| Compound | Symmetry | Theory | Remark | Energy of mixing from InGa3As3Sb and InAl3As3Sb in the Cm structure [meV/atom] |
|---|---|---|---|---|
| InAlGa2As3Sb | Cm | HSE | doubtful: it includes the strain energy of another functional's geometry | 10.31 |